According to r²SCAN, Ba2TlSbO6 in Fm-3m has an atomic volume of 14.9 Å³/atom.
At the MS-B86bl level, Ga2Al4AsSb5 in Pmm2 shows a harmonic average of the effective mass of holes over crystal directions of 0.152 m_0.
According to TM, ReNb6 in R-3, rhombohedral has an average DOS within approximately ±0.2 eV of the Fermi level of 0.986 states/eV per atom.
At the r2SCAN+rVV10 level, Pd2CoTi2Si4 in P-3m1, trigonal shows a formation enthalpy of -0.44 eV/atom.
At the r²SCAN level, ZnHgZr6 in Pm-3, cubic shows a formation enthalpy of -0.17 eV/atom.
According to HSE, Cd4SeSPo2 in C2, monoclinic has an atomic volume of 32.3 Å³/atom.
According to mBEEF, Al4In2CdLa in P4/mmm, tetragonal has a calculated electronic band gap of 0.00 eV.
At the HSE06@PBE level, Zn2CdMgO4 in Pm, monoclinic ((010) biaxial strain, ε∥ = +2%, ε⊥ = 0) shows a calculated electronic band gap of 2.31 eV.
According to GGA-PBEsol, RaO in P63mc, hexagonal has a S-wave velocity of the polycrystalline material of 0.941 km/s and a Debye temperature derived from elastic moduli of 105.3 K.
At the r²SCAN level, LaSH in P-6m2 (at 12 GPa) shows an atomic volume of 16.4 Å³/atom.
At the BLYP level, Sn2AgAu8 in C2/m, monoclinic (remark: doubtful: it includes the strain energy of another functional's geometry) shows a formation enthalpy of 0.16 eV/atom.
At the r²SCAN level, Co4LaCaAs4 in P4/mmm, tetragonal shows a net spin moment of 0.36 μB per atom.
According to PET-OMat-S (machine-learned potential), Cu3Li3P2S8 in P1, triclinic (remark: without LO-TO splitting) has an ω_max(Γ) of 516 cm^-1.
According to HSE, Si3O4 in Pbam, orthorhombic (remark: doubtful: it includes the strain energy of another functional's geometry) has a formation enthalpy of -1.94 eV/atom.
At the vdW-DF2 level, Hf3SSe5 in P31m shows an effective mass of electrons of 0.61 m_0.
At the MS2 level, CoWGe in Pnma, orthorhombic shows an average DOS within approximately ±0.4 eV of the Fermi level of 0.662 states/eV per atom.